Simulation summary

| Compound | Space group | Theory | Remark | Bulk modulus [GPa] |
|---|---|---|---|---|
| ScK2SbTe4 | P2/m, monoclinic | PET-OMAD-S+D3(BJ) (machine-learned potential) | - | 35 |
| Sc2Co3Ga | P63/mmc | DFT (PBEsol) | - | 157 |
| Sr2BaTe3 | C2/c, monoclinic | DFT (r2SCAN) | - | 33 |
| WRu2Ni2 | Fmm2 | DFT (r2SCAN) | - | 279 |
| CuCa4 | P-42_1c, tetragonal | SevenNet-l3i5 (machine-learned potential) | - | 21 |
| CrMgRb2H6 | P-3m1, trigonal | SevenNet-l3i5 (machine-learned potential) | - | 13 |
| Co4RuSi5 | P4/mmm, tetragonal | DFT (PBEsol) | - | 245 |
| Sr3Au2Sn3Pb | Cm | DFT (r2SCAN) | doubtful: this method may have relaxed the cell to another structure than the given one | 45 |
| SnCdPb2Se4 | R3m, rhombohedral | PET-OMAD-S (machine-learned potential) | - | 54 |
| ordered Mg0.5Hg0.5Te | Pmn2_1, orthorhombic | PET-OMAD-S (machine-learned potential) | - | 37 |
| TiNb3Mo4 | Pmmm | DFT (PBEsol) | - | 220 |
| Ag3Cu5Pd | Imm2, orthorhombic | EAM (force field) | - | 122 |
| K2SiAsP | Ima2, orthorhombic | DFT (PBEsol) | - | 25 |
| GaAg3Sr | I4mm, tetragonal | DFT (PBEsol) | - | 65 |
| ScInCrF6 | C2 | SevenNet-l3i5 (machine-learned potential) | - | 27 |
| RuSc2GeSi | C2/m, monoclinic | PET-OMat-S (machine-learned potential) | - | 114 |
| Ni3Co | P63/mmc | DFT (r2SCAN) | - | 221 |
| ordered IrIn0.2Ga0.8 | P4/mmm, tetragonal | SevenNet-0 (machine-learned potential) | - | 196 |
| Sn6Co4Mg | I-42m, tetragonal | SevenNet-l3i5 (machine-learned potential) | - | 87 |
| Al4CuRu3 | P4/mmm, tetragonal | PET-MAD-S 1.6 (machine-learned potential) | - | 190 |
| Rh8W | I4/mmm, tetragonal | PET-OMAD-S (machine-learned potential) | - | 281 |
| V3Mg2O8 | C2/m, monoclinic | PET-OMat-S (machine-learned potential) | - | 132 |
| Pd3Te4 | Fd-3m, cubic | PET-OMAD-S (machine-learned potential) | - | 84 |
| CdZn2BeSeTe3 | Cm, monoclinic | hybrid DFT (HSE06) | - | 50 |